{"formula": "WYN3", "sg": "Pm, no. 6", "xc": "PBEsol", "formation energy [eV per atom]": -1.05}